Computed values

Sr2NdTaO6 in P21/c, Nd on Sr's site / r2SCAN with HSE06 band edges (remark: further charges may be stable) / 0–0 transition energy for hole capture starting from charge state 0: 4.91 eV / reorganisation energy λ for hole capture by a centre of charge 0: 0.86 eV / average phonon energy for hole capture in charge state 0: 78 meV / lower-bound estimate of the Huang–Rhys parameter S for hole trapping in charge state 0: 11.1 / classical nonradiative hole-trapping barrier (defect charge 0 before capture): 4.73 eV / PL peak position for radiative hole capture by the 0 charge state: 4.05 eV
WMoF<sub>6</sub>(0001) in R-3, a half-occupied layer of Mo termination above 3 F / r2SCAN+U / specific surface energy: 1.10 J m⁻²
Hf<sub>3</sub>TiO<sub>8</sub> in P-1, Al<sub>Ti</sub> / r2SCAN with HSE06 band edges / E<sub>ZPL</sub> (electron capture, initial charge 0): 3.54 eV / Franck-Condon shift d<sub>FC</sub> for capture of an electron by a center of charge 0: 1.13 eV / mean phonon energy of the q → q − 1 electron-capture transition with q = 0: 52 meV / lower-bound Huang-Rhys factor for capture of an electron by the defect with charge 0: 21.7 / classical activation energy for non-radiative electron capture by a centre of charge 0: 1.28 eV / PL peak position for radiative electron capture by the 0 charge state: 2.41 eV
Mg2ScTaO6 in R3, (11-20) surface, ending in O over O and O, from the bulk band edges / r²SCAN / E<sub>vac</sub> − E<sub>VBM</sub>: 7.46 eV
Ca<sub>3</sub>Ge<sub>2</sub>P<sub>4</sub> in P2<sub>1</sub>/c / r²SCAN / E<sub>form</sub>: -0.94 eV per atom
La2MnAgAs2O2 in P-4m2, (102) surface, ending in AgO over As / r²SCAN / work function: 3.78 eV
TlCu(SO<sub>4</sub>)(OH) in P2<sub>1</sub>/m / r2SCAN+rVV10 / vertical distance between the top and bottom atoms of a layer: 6.86 Å / interlayer spacing in the crystal: 8.73 Å / minimum interlayer atom–atom distance: 3.07 Å
Zn<sub>0.244</sub>Mg<sub>0.756</sub>Se in F-43m, random-alloy phase / HSE / calculated energy gap including spin-orbit interaction: 3.18 eV / calculated band gap bowing parameter: 0.43 eV
Ba<sub>2</sub>Ir<sub>2</sub>InSn<sub>3</sub>(010) in Cm, Ba<sub>2</sub>Ir<sub>2</sub>InSn<sub>3</sub> termination above Ba<sub>2</sub>Ir<sub>2</sub>InSn<sub>3</sub> / r²SCAN / average surface stress (f<sub>xx</sub> + f<sub>yy</sub>)/2 (positive in tension): 1.0 N/m
BaPtCl6 in C2/c, K on Ba's site / r2SCAN+rVV10 with HSE06 band edges (remark: further charges may be stable) / ε(0/−) − E<sub>v</sub>: 0.97 eV / E<sub>c</sub> − ε(0/−): 2.13 eV
C-type Sc<sub>2</sub>O<sub>3</sub>, H<sub>i</sub> / HSE / metastable ε(+/0) − E<sub>v</sub>: 5.40 eV / metastable E<sub>c</sub> − ε(+/0): 0.30 eV / metastable ε(0/−) − E<sub>v</sub>: 2.19 eV / metastable E<sub>c</sub> − ε(0/−): 3.51 eV
BaLu<sub>2</sub>O<sub>4</sub>(311) in Fd-3m, a half-occupied layer of Lu termination above 2 O / r²SCAN / occupied surface-state energy referenced to the valence band top: 0.56 eV / lowest empty surface level below the bottom of the conduction band: 1.10 eV / average surface stress (f<sub>xx</sub> + f<sub>yy</sub>)/2 (positive in tension): 0.6 N/m
baddeleyite-type HfO<sub>2</sub>, Li<sub>i</sub>-Sc<sub>Hf</sub> / PBE0 (remark: some electrons of Sc_Hf–Li_i(-1) may be the host's own; at or just beyond a band edge in HSE06) / ε(−/2−) − E<sub>v</sub>: 6.10 eV / E<sub>c</sub> − ε(−/2−): 0.35 eV
Nd<sub>10</sub>Au<sub>3</sub>As<sub>8</sub>O<sub>10</sub>(213) in I4/m, Au termination above As / r²SCAN / work function: 3.75 eV
Dy<sub>2</sub>O<sub>3</sub> in P-3m1, Hf<sub>Dy</sub>, at the allowed chemical potentials that minimize its formation energy / r2SCAN with HSE06 band edges / formation energy at the VBM for charge state +1: -3.67 eV / formation energy at the VBM for charge state -1: 6.80 eV
57R-SiC(01-12), SiC (out of Si<sub>3</sub>C<sub>3</sub>) termination above SiC (out of Si<sub>4</sub>C<sub>4</sub>), a half-occupied layer of Si<sub>4</sub>C<sub>4</sub>, Si<sub>4</sub>C<sub>4</sub>, Si<sub>3</sub>C<sub>3</sub> (out of Si<sub>4</sub>C<sub>4</sub>) and Si<sub>3</sub>C<sub>3</sub>, from the bulk band edges / r²SCAN / CBM depth below vacuum: 3.93 eV [experiment: SiC (4H, P63mc): electron affinity 3.17 eV]